Calculations on HfMg3Sc4 [P4/mmm] with MS-B86bl yield an average DOS within approximately ±0.2 eV of the Fermi level of 0.999 states/eV per atom.